Mn₂CoZn (space group P4mm), +0.75% biaxial strain in the (100) plane by PBEsol (remark: doubtful) → volume per atom 11 Å³/atom